orthorhombic Pt1 Sn1 Y1 [Imm2, No. 44] by r2SCAN meta-GGA -> density 10.11 g/cm³, energy above competing phases 85 meV/atom, cohesive energy 5.45 eV/atom, states at Fermi level 0.57 per eV per atom